Computed values

According to DFT-LDA, UPdSb$_2$ [P4/nmm, tetragonal] (remark: not the ground state) has an enthalpy of formation of -0.36 eV per atom.
According to HSE06 hybrid DFT, PtAu$_8$ [I4/mmm, tetragonal] has an enthalpy of formation of 0.00 eV per atom.
According to r2SCAN meta-GGA, ScTiNi$_4$Al$_2$ [P$\bar{6}$m2, hexagonal] has an enthalpy of formation of -0.57 eV per atom.
According to HSE06 hybrid DFT, Zr$_3$Bi$_2$Sb [Cmcm, orthorhombic] has an enthalpy of formation of -0.65 eV per atom.
At the r²SCAN+D3(BJ) level, HfZr$_3$STe$_7$ [P3m1, trigonal] shows an enthalpy of formation of -1.14 eV per atom.
As measured, MoSe2 (P63/mmc) has a formation enthalpy of -234.4 kJ/mol (298 K, fluorine combustion calorimetry). According to vdW-DF2, molybdenum diselenide [C2/m, monoclinic] has an enthalpy of formation of -0.49 eV per atom.
According to r2SCAN meta-GGA, Ti$_2$CrN [P6$_3$/mmc, hexagonal] has an enthalpy of formation of -0.88 eV per atom.
At the GGA-PBEsol level, Mn$_2$Pt$_3$ [I4/mmm, tetragonal] (remark: not the ground state) shows an enthalpy of formation of -0.23 eV per atom.
According to SevenNet-0 (machine-learned potential), Ta$_3$V$_7$FeAl [P3m1, trigonal] has an enthalpy of formation of -0.14 eV per atom.
According to RPA@PBEsol, TiIr2Ge [Fm-3m] (remark: doubtful: it includes the strain energy of another functional's geometry) has an enthalpy of formation of -0.40 eV per atom.
At the DFT-LDA level, Ag$_3$BiSe$_4$ [Pc, monoclinic] (remark: doubtful: it includes the strain energy of another functional's geometry) shows an enthalpy of formation of 0.14 eV per atom.
At the r2SCAN meta-GGA level, BaLuCuS$_3$ [Cmcm, orthorhombic] shows an enthalpy of formation of -1.97 eV per atom.
According to HSE06 hybrid DFT, TaIr$_5$ [C2/m, monoclinic] has an enthalpy of formation of -0.45 eV per atom.
At the MACE-MPA-0 (machine-learned potential) level, ordered Cd$_{0.25}$Zn$_{0.75}$O [P$\bar{4}$m2, tetragonal] shows an enthalpy of formation of -1.45 eV per atom.
At the HSE06 hybrid DFT level, AuSbTe$_2$ [Cmmm, orthorhombic] shows an enthalpy of formation of -0.01 eV per atom.
At the r2SCAN meta-GGA level, PdPt$_2$Sb$_2$ [R$\bar{3}$m, rhombohedral] shows an enthalpy of formation of -0.43 eV per atom.